We ran r²SCAN+rVV10 shifted to the HSE06 gap on Cs2SrBr3Cl [Immm] and found that its direct absorption edge (α = 1 μm⁻¹) is 5.66 eV, its calculated blueshift of the absorption onset from the bandgap is 0.09 eV, its direct absorption edge (α = 10 μm⁻¹) is 6.47 eV, its 589 nm absorption coefficient due to k-conserving transitions is 0.00 per μm and its ideal solar conversion efficiency of a 0.5 micron thick PV cell without phonon-assisted absorption is 0.0 %.
We ran r²SCAN+rVV10 shifted to the HSE06 gap on cesium sulfide (Cs<sub>2</sub>S<sub>2</sub>) [P4<sub>1</sub>2<sub>1</sub>2, no. 92] and found that its direct absorption edge (α = 1 μm⁻¹) is 3.30 eV, its calculated blueshift of the absorption onset from the bandgap is 0.14 eV, its direct absorption edge (α = 10 μm⁻¹) is 4.17 eV, its 589 nm absorption coefficient due to k-conserving transitions is 0.00 per μm and its ideal solar conversion efficiency of a 0.5 micron thick PV cell without phonon-assisted absorption is 2.3 %.
When BaPb2HgF8 [Pmmm] is calculated with r²SCAN shifted to the HSE06 gap, the direct absorption edge (α = 1 μm⁻¹) is 4.52 eV, the calculated blueshift of the absorption onset from the bandgap is 0.50 eV, the direct absorption edge (α = 10 μm⁻¹) is 4.90 eV, the 589 nm absorption coefficient due to k-conserving transitions is 0.00 per μm and the ideal solar conversion efficiency of a 0.5 micron thick PV cell without phonon-assisted absorption is 0.0 %.
We ran r²SCAN shifted to the HSE06 gap on Cu2ZnSiS4 [Pc] and found that its direct absorption edge (α = 1 μm⁻¹) is 3.15 eV, its calculated blueshift of the absorption onset from the bandgap is 0.09 eV, its direct absorption edge (α = 10 μm⁻¹) is 3.84 eV, its 589 nm absorption coefficient due to k-conserving transitions is 0.00 per μm and its ideal solar conversion efficiency of a 0.5 micron thick PV cell without phonon-assisted absorption is 3.1 %.